Simulation summary

Si, Re_Si defect, charge +1, spin 1, about Td symmetry, nucleus: Si with 3 Si at 2.37 Å and 1 Re at 2.41 Å, 2.41 Å from the atom with the most spin, mean of 4 alike by PBEsol on HSE06 geometries (remark: another electronic state than HSE06's; not a gapped ground state in this method; the isotropic part lacks core polarization) → ²⁹Si Fermi contact term 6.78 MHz, A_dip(²⁹Si) (A∥ = A_iso + 2A_dip) 0.30 MHz